Calculated properties

hafnium zirconate in Pc, $\mathrm{Al_{Zr}}$–$\mathrm{H_{i}}$ pair, total magnetization (μB): 1 for q = -1, 0 for q = -2, metastable minimum for q = -1 by HISS (remark: one charge is never the lowest (negative U); such values missed their lab check) => relaxation energy (charge -1, from the geometry of charge -2) 2.09 eV, Huang Rhys factor (charge -1, from the geometry of charge -2) 72, effective phonon energy (charge -1, along the -1/-2 configuration coordinate) 26 meV, relaxation energy (charge -2, from the geometry of charge -1) 2.57 eV, Huang Rhys factor (charge -2, from the geometry of charge -1) 76, effective phonon energy (charge -2, along the -1/-2 configuration coordinate) 32 meV
wurtzite zinc monoxide in P6$_3$mc, $\mathrm{Te_{O}}$, net spin moment: 0 μB for charge +6, 1 μB for charge +5 by DD-r2SCAN (remark: the same atoms are lower as another defect; it has rearranged away from the named sites; one charge is never the lowest (negative U); an unsure charge correction; from an extrapolated curve; such values missed their lab check) => relaxation energy (charge +5, from the geometry of charge +6) 2.56 eV